Computed values

glassy InGaZnO₄, Ga atom (bonded to 4 O; 3.89 Å from the defect) at an O vacancy holding one H (charge -1; as H on metal; the missing O was bonded to 2 Ga and 1 Zn; nearest metals In at 2.0 Å, In at 2.1 Å, In at 2.4 Å, Ga at 2.8 Å and Ga at 3.5 Å) by DFT (r2SCAN) (remark: not checked against measurements; a learned potential made the glass; it may ionize in a larger cell; metals trap two of the electrons, and in HSE06 such forms are almost never as stable as charge +1; without the cell's charged background, about 0.2 eV higher per unit of positive charge; with the core hole its sign may differ) => ΔE_B(Ga 1s, initial state) with respect to the pristine-film Ga average 0.19 eV, Ga 1s binding energy shift without final-state effects, relative to the same atom in the absence of the defect -0.29 eV